When orthorhombic Sr2Mn2O5 (space group Cmcm) is calculated with r²SCAN+U, the computed E_gap is 1.9 eV. We ran r²SCAN+rVV10 on Y2BrCl5 (space group Pm) and found that its atomic volume is 24 Å³/atom. We ran r²SCAN+U (U by linear response) on orthorhombic MoBr2Cl (space group Fddd) (element: Mo) and found that its E_g (r2SCAN+U, own U, V = 0) is 3.56 eV. We ran r²SCAN+rVV10 on KAs4O6I (space group P6/mmm) and found that its net magnetization is 0.0 μB/atom. We ran r²SCAN on orthorhombic EuPdAl2 (space group Cmcm) and found that its atomic volume is 21 Å³/atom. When tetragonal CaB2S4 (space group I-4) is calculated with r²SCAN, the formation enthalpy is -1.0 eV atom⁻¹. We ran r²SCAN on Cs2PdClF3 (space group Amm2) and found that its atomic volume is 26 Å³/atom. We ran HSE on trigonal SrGeIrO6 (space group P312) and found that its maximum local moment m_max is 1.17 μB, its volume magnetization μ_0M is 0.00 T and its min(E_non-FM) − E_FM is -30 meV per magnetic atom.